{"compound": "isolated neutral Kr–Cs diatomic system", "system": "lowest electronic state found, unrestricted calculation", "method": "scalar-relativistic LDA", "remark": "unlike r2SCAN's", "number of excess majority-spin electrons at a distance of 1.1 Å": 1}
{"compound": "isolated neutral K–Fe diatomic system", "system": "lowest electronic state found, unrestricted calculation", "method": "scalar-relativistic CCSD(T)", "remark": "unlike r2SCAN's", "number of excess majority-spin electrons at a distance of 1.6 Å": 3}
{"compound": "an isolated pair of neutral Ge and Os atoms", "system": "lowest electronic state found, spin-unrestricted", "method": "scalar-relativistic r²SCAN", "number of excess majority-spin electrons at a distance of 0.8 Å": 0.00, "number of excess majority-spin electrons at a distance of 0.9 Å": 0.00, "number of excess majority-spin electrons at a distance of 1 Å": 0.00, "number of excess majority-spin electrons at a distance of 1.1 Å": 0.00, "number of excess majority-spin electrons at a distance of 1.2 Å": 0.00, "number of excess majority-spin electrons at a distance of 1.4 Å": 2}
{"compound": "isolated neutral Zr–Tl diatomic system", "system": "lowest electronic state found, unrestricted calculation", "method": "scalar-relativistic ωB97M-V", "remark": "unlike r2SCAN's", "number of excess majority-spin electrons at a distance of 2.2 Å": 1, "number of excess majority-spin electrons at a distance of 2.6 Å": 3}
{"compound": "isolated neutral Cd–Ir diatomic system", "system": "lowest electronic state found, unrestricted calculation", "method": "scalar-relativistic PBE0", "remark": "unlike r2SCAN's", "number of excess majority-spin electrons at a distance of 0.45 Å": 3}
{"compound": "an isolated pair of neutral Nb and Hf atoms", "system": "lowest electronic state found, spin-unrestricted", "method": "scalar-relativistic r²SCAN", "number of excess majority-spin electrons at a distance of 0.35 Å": 5, "number of excess majority-spin electrons at a distance of 0.4 Å": 1, "number of excess majority-spin electrons at a distance of 0.45 Å": 1, "number of excess majority-spin electrons at a distance of 0.5 Å": 1, "number of excess majority-spin electrons at a distance of 0.6 Å": 1, "number of excess majority-spin electrons at a distance of 0.7 Å": 1}
{"compound": "isolated neutral Ca–Cu diatomic system", "system": "lowest electronic state found, unrestricted calculation", "method": "scalar-relativistic r²SCAN", "number of excess majority-spin electrons at a distance of 0.2 Å": 5, "number of excess majority-spin electrons at a distance of 0.25 Å": 1, "number of excess majority-spin electrons at a distance of 0.3 Å": 1, "number of excess majority-spin electrons at a distance of 0.35 Å": 1, "number of excess majority-spin electrons at a distance of 0.4 Å": 1, "number of excess majority-spin electrons at a distance of 0.45 Å": 1}
{"compound": "an isolated pair of neutral Be and Ca atoms", "system": "lowest electronic state found, spin-unrestricted", "method": "scalar-relativistic r²SCAN", "number of excess majority-spin electrons at a distance of 0.7 Å": 2, "number of excess majority-spin electrons at a distance of 0.8 Å": 2, "number of excess majority-spin electrons at a distance of 0.9 Å": 2, "number of excess majority-spin electrons at a distance of 1 Å": 2, "number of excess majority-spin electrons at a distance of 1.1 Å": 2, "number of excess majority-spin electrons at a distance of 1.2 Å": 2}
{"compound": "an isolated pair of neutral F and Sn atoms", "system": "lowest electronic state found, spin-unrestricted", "method": "scalar-relativistic CCSD(T)", "remark": "unlike r2SCAN's", "number of excess majority-spin electrons at a distance of 1 Å": 1}
{"compound": "isolated neutral Y–W diatomic system", "system": "lowest electronic state found, unrestricted calculation", "method": "scalar-relativistic MP2", "remark": "less sure, as one determinant describes the pair poorly; unlike r2SCAN's", "number of excess majority-spin electrons at a distance of 2 Å": 1}
{"compound": "an isolated pair of neutral Ru atoms", "system": "lowest electronic state found, spin-unrestricted", "method": "scalar-relativistic ωB97M-V", "remark": "unlike r2SCAN's", "number of excess majority-spin electrons at a distance of 0.35 Å": 2, "number of excess majority-spin electrons at a distance of 0.7 Å": 4}
{"compound": "isolated neutral Na–Al diatomic system", "system": "lowest electronic state found, unrestricted calculation", "method": "scalar-relativistic CCSD(T)", "remark": "unlike r2SCAN's", "number of excess majority-spin electrons at a distance of 2.6 Å": 0.00}
{"compound": "isolated neutral In–Hg diatomic system", "system": "lowest electronic state found, unrestricted calculation", "method": "scalar-relativistic ωB97M-V", "remark": "unlike r2SCAN's", "number of excess majority-spin electrons at a distance of 0.6 Å": 3, "number of excess majority-spin electrons at a distance of 1.2 Å": 1}
{"compound": "isolated neutral H–Ru diatomic system", "system": "lowest electronic state found, unrestricted calculation", "method": "scalar-relativistic r²SCAN", "number of excess majority-spin electrons at a distance of 0.05 Å": 3, "number of excess majority-spin electrons at a distance of 0.07 Å": 3, "number of excess majority-spin electrons at a distance of 0.1 Å": 3, "number of excess majority-spin electrons at a distance of 0.125 Å": 3, "number of excess majority-spin electrons at a distance of 0.15 Å": 3, "number of excess majority-spin electrons at a distance of 0.2 Å": 3}
{"compound": "isolated neutral C–K diatomic system", "system": "lowest electronic state found, unrestricted calculation", "method": "scalar-relativistic r²SCAN", "number of excess majority-spin electrons at a distance of 0.1 Å": 1, "number of excess majority-spin electrons at a distance of 0.125 Å": 1, "number of excess majority-spin electrons at a distance of 0.15 Å": 1, "number of excess majority-spin electrons at a distance of 0.2 Å": 1, "number of excess majority-spin electrons at a distance of 0.25 Å": 1, "number of excess majority-spin electrons at a distance of 0.3 Å": 1}
{"compound": "isolated neutral I–Ir diatomic system", "system": "lowest electronic state found, unrestricted calculation", "method": "scalar-relativistic ωB97M-V", "remark": "unlike r2SCAN's", "number of excess majority-spin electrons at a distance of 0.4 Å": 0.00, "number of excess majority-spin electrons at a distance of 1.2 Å": 0.00}